DFT results

SnGe3S2TeSe (space group Cm) (external pressure of 1 GPa) was studied in HSE06, where its calculated band gap equals 0.21 eV. CoRuSc4 (space group I422) (external pressure of 4 GPa) was studied in AM05, where its DOS near EF (about ±0.2 eV) equals 1.038 states/eV per atom. TiHfS2Se2 (space group P-3m1) (-0.5% biaxial strain parallel to (0001)) was studied in r2SCAN+rVV10, where its DOS near EF (about ±0.2 eV) equals 0.210 states/eV per atom. Within PBEsol, Ru3Ti4 (space group R-3) (in the Ti4Co3 lattice) is found to have an average nearest-neighbor distance of 2.545 Å and a mean Ru-site bond distance (CN = 14) of 2.736 Å. Experimentally, CsNiBr3 (P63/mmc) has a = 7.49 Å (hexagonal, doubled cell with c = 12.48 A). caesium nickel bromide (space group P63/mmc) was studied in r2SCAN, where its lattice parameter along the a axis equals 7.574 Å, its cell length c equals 6.267 Å, its crystal density equals 4.601 g/cm³ and its average nearest-neighbor distance equals 2.807 Å. Within PBEsol, Mn6PdFe2 (space group C2/m) (in the Fe2PdNi6 lattice) (remark: doubtful) is found to have an average nearest-neighbor distance of 2.400 Å and a mean Mn-site bond distance (CN = 12) of 2.495 Å. Within MGGAC, C6H4S4 (space group P-1) (external pressure of 1.5 GPa) (remark: doubtful) is found to have an electron effective mass m* of 2.26 m_0. Within r2SCAN, FeCo4 (space group R-3m) is found to have a DOS near EF (about ±0.2 eV) of 0.643 states/eV per atom, a spin polarization near the Fermi level of -60.09 % and a max. atomic spin moment ms of 2.840 Bohr magnetons. Within PET-OMAD-S (machine-learned potential), NiTi8 (space group I4/mmm) (external pressure of 12 GPa) is found to have a volume of 14.1 A^3/atom. Within PBEsol, CoCeSb2 (space group P4/nmm) (-1.6% biaxial strain parallel to (110)) is found to have a volume of 21.3 A^3/atom. HgPbTe2 (space group C2/m) was studied in HSE06, where its DOS near EF (about ±0.2 eV) equals 0.195 states/eV per atom. niccolite (nickel monoarsenide) (+3% biaxial strain parallel to (10-10)) was studied in WC, where its DOS near EF (about ±0.2 eV) equals 0.570 states/eV per atom, its ⟨vF⟩ equals 5.486 10⁵ m/s, its elastic strain energy equals 13.89 meV/atom and its mean in-plane stress σ∥ (positive = tensile) equals 5.546 GPa.